With PBEsol at r2SCAN's lattice, we obtain for a N–H defect pair (N_{As}–H_{i}) in zinc-blende GaAs (charge +1, C3v symmetry) a H-N bond distance at the defect in the 64-site cell with one k-point of 1.039 angstrom.